Gd₂CuTiO₆ (Pmc2₁, No. 26) by r²SCAN+U (remark: the magnetic order is undecided) => magnetic moment 0.03 Bohr magnetons per atom
Li₂CN₂ (I4/mmm, No. 139) by HSE06, on the structure from r²SCAN => electronic contribution to the relative permittivity at the HSE06 level 2.61
Sc₃HfN₄ (Cmmm, No. 65) by r²SCAN+rVV10 => modulus of rigidity (G) 184 GPa, elastic modulus (E) 438 GPa
half-Heusler ZrCoBi by HSE06 hybrid DFT => calculated band gap 1.31 eV
DyGaSn (Cmcm), (151) surface by r2SCAN meta-GGA => surface energy σ 0.79 J m-2
ordered Mg₀.₃₇₅Cd₀.₆₂₅Sb (P1, No. 1), temperature: 300 by derived from AMSET without the carriers' screening of phonons (r²SCAN's bands fitted to HSE06's, with spin-orbit coupling), and from the phonons' Boltzmann equation (r²SCAN+rVV10) => peak p-type ZT at 900 K with the lattice thermal conductivity scaled from 300 K 1.54
ScAsS (C2/m) by r2SCAN meta-GGA => enthalpy of formation -1.36 eV per atom
Ni₂O₃ (R3̄, No. 148) by r²SCAN+U => largest local moment 1.55 μ_B, Js 0.51 T, E(lowest non-FM order) − E(FM) 3.9 meV per magnetic atom
CoAg3 (P4/nmm), (001) surface by r2SCAN meta-GGA => surface energy σ 1.01 J m-2
W3C2 (R-3c) by r2SCAN meta-GGA => ρ 16.34 g cm⁻³, cohesive energy of the solid 7.73 eV per atom, DOS at the Fermi level 0.61 per eV per atom
HgTe4 (P3121), temperature: 300, bands: hse06, carriers: electrons, doping: 19 by phonons at Γ and the response to a field (r²SCAN+rVV10) => DC dielectric constant specified in the AMSET settings 41.4, effective polar-mode energy Epo 11 meV
CaPb₂SnSe₄ (P4/mmm, No. 123) by r²SCAN+rVV10 => enthalpy of formation -1.02 eV per atom
MgNiO₂ (P4/mmm, No. 123), temperature: 300, grain: 20 by Boltzmann equation in r²SCAN+U (remark: without scattering by spins) => κl,avg (300 K, phonon BTE, r2SCAN+U) 45.44 W/(m K), minimum over directions of the lattice thermal conductivity κl at 300 K from Boltzmann transport using r2SCAN with a Hubbard U correction 42.73 W/(m K), κl,avg at T = 300 K and grain size d = 20 nm from r²SCAN+U 11.4 W/(m K)
ScMgAl₂ (P4₂/mmc, No. 131), (116) slab by r²SCAN+rVV10 => electron work function 3.73 eV
AgGe₂P₃ (Cmc2₁, No. 36), (111) slab by r²SCAN+rVV10 (remark: perhaps lowered by a distortion) => surface energy σ 0.75 J m-2
CsCo4Te4 (C2/m) by r2SCAN meta-GGA => largest local moment 2.12 μ_B, Js 0.00 T, Fermi-level spin polarization magnitude 0.00 %, E(lowest non-FM order) − E(FM) -37.8 meV per magnetic atom
Dy₃Er₃Pb₂B₂ (Amm2, No. 38), (101) slab by r2SCAN meta-GGA => surface energy σ 1.02 J m-2
MoRuB4 (Pmma) by r2SCAN meta-GGA => bulk modulus B 306 GPa
La₆YCd (P6̄, No. 174) by r2SCAN meta-GGA => calculated band gap 0.00 eV
columbite TiO₂, temperature: 300, bands: hse06, carriers: holes, doping: 19 by phonons at Γ and the response to a field (r²SCAN) => DC dielectric constant specified in the AMSET settings 64.8, effective polar-mode energy Epo 91 meV
BaZn(BO₃)F (P6̄, No. 174) by HSE06 hybrid DFT => Raman scattering efficiency of the strongest peak above 50 cm⁻¹ (HSE06) 37.0 10⁻⁹ per cm and steradian, total Raman dS/dΩ (HSE06, non-LO modes with ω > 50 cm⁻¹) 84.5 10⁻⁹ per cm and steradian, area of the dominant Raman line normalised to that of the whole spectrum, from the HSE06 hybrid functional 44 %, frequency of the highest optical mode at Γ calculated with the HSE06 hybrid functional, neglecting LO–TO splitting 1270 cm⁻¹
BaTa₂Se₄ (Pbcm, No. 57) by HSE06 hybrid DFT => calculated band gap 0.92 eV
ThZnSbN (P4/nmm, No. 129) by HSE06 hybrid DFT => calculated minimum direct band gap 0.46 eV
Cd₂InPS₂ (Imm2, No. 44), temperature: 300 by Boltzmann equation in PET-MAD, on a structure that the potential relaxed and DFT didn't => Tr(κL)/3 at 300 K (BTE, ML interatomic potential) 12.80 W/(m K), MLIP-BTE lattice thermal conductivity κL in the best-conducting direction at 300 K 13.90 W/(m K), lowest directional lattice thermal conductivity at 300 K from the Boltzmann transport equation with a machine-learning interatomic potential 12.00 W/(m K), anisotropy factor κ_lat(max)/κ_lat(min) at T = 300 K from the BTE with MLIP force constants 1.16, κL,avg (300 K, isotopically pure, BTE, MLIP) 13.21 W/(m K), MLIP-predicted mean relative line width of the phonon modes at 300 K from the Peierls-Boltzmann equation 0.80 %